Within PET-OMat-S (machine-learned potential), In2AlAs2Bi (Imm2) is found to have a formation energy of -0.1 eV/atom.

In4NP2Sb (P3m1) was studied in DFT (PBEsol), where its formation energy equals 0.1 eV/atom.

Within r²SCAN+rVV10, InMgSrK (F-43m) (remark: doubtful: it includes the strain energy of another functional's geometry) is found to have a formation energy of 0.0 eV/atom.

Ti6IrBi (Pm-3) was studied in r2SCAN meta-GGA, where its formation energy equals -0.4 eV/atom.

V4NbZr3Ge4 (I4mm) was studied in r²SCAN+D3(BJ)-ATM, where its formation energy equals -0.7 eV/atom.

Al3PdZr2 (R-3m) was studied in MS1 (remark: doubtful: it includes the strain energy of another functional's geometry), where its formation energy equals -0.8 eV/atom.

Within DFT (PBEsol), Sc3Ru2Au (P4/mmm) is found to have a formation energy of -0.7 eV/atom.

Al3Cu2NiZrY2 (Amm2) was studied in DFT (PBEsol), where its formation energy equals -0.5 eV/atom.

Within DFT (PBEsol), Mg2CdTe3 (Cc) is found to have a formation energy of -0.7 eV/atom.

MgY2Au (P4/mmm) was studied in DFT (PBEsol), where its formation energy equals -0.5 eV/atom.

Mo4Ti3Ta (Pmm2) was studied in PET-OMAD-S (machine-learned potential), where its formation energy equals 0.0 eV/atom.

Within r2SCAN meta-GGA, WTaAl2 (Cmmm) is found to have a formation energy of -0.1 eV/atom.

Within r2SCAN meta-GGA, Ga2Pd2YBa (P-3m1) is found to have a formation energy of -0.8 eV/atom.

HgCdTe2 (R3m) was studied in vdW-DF2, where its formation energy equals -0.3 eV/atom.

Zr3NbPd8 (C2/m) was studied in PET-MAD-S 1.6 (machine-learned potential), where its formation energy equals -0.7 eV/atom.

Within SG4, Cu2Ca (Imma) is found to have a formation energy of 0.0 eV/atom.

Within SG4, Au3Zn2Al (Cmmm) is found to have a formation energy of -0.3 eV/atom.

Within SevenNet-0+D3(BJ) (machine-learned potential), ThOHF (R-3m) is found to have a formation energy of -2.8 eV/atom.

Within PET-OMat-S (machine-learned potential), Hg3Cd3Se5Te (P3m1) is found to have a formation energy of -0.4 eV/atom.

Within r2SCAN meta-GGA, BiGaSe4 (Cmmm) is found to have a formation energy of -0.1 eV/atom.

Within r2SCAN meta-GGA, ZrHfBa2Si2O10 (P-1) is found to have a formation energy of -3.4 eV/atom.

ScYO3 (R3c) was studied in DFT (PBEsol), where its formation energy equals -3.6 eV/atom.

Within HSE06+D3(BJ), AlSe (R3m) (remark: doubtful: it includes the strain energy of another functional's geometry) is found to have a formation energy of -0.8 eV/atom.

Ag2NaLiI4 (I-42m) was studied in r²SCAN+rVV10, where its formation energy equals -1.0 eV/atom.